Calculated properties

Crystal & Space group & Method & Remark & Static permittivity \\
\hline
Ag4SrBaS4 & C2/m, No. 12 & PBEsol & doubtful & 15.7 \\